{"formula": "GaAlAsSb", "sg": "No. 160", "case": "-1% (10-10) biaxial strain", "xc": "PET-MAD-S 1.6 (machine-learned potential)", "remark": "without LO-TO splitting", "highest-frequency Γ mode without LO–TO splitting [1/cm]": 336}